r2SCAN+rVV10 predicts that wurtzite AlN with La on 33.3% of the cation sites ((0001) film at +2% biaxial strain, one quasi-random Al32La16N48 cell) (remark: this method missed its lab check) has an electromechanical coupling factor kt² of 4.5 %.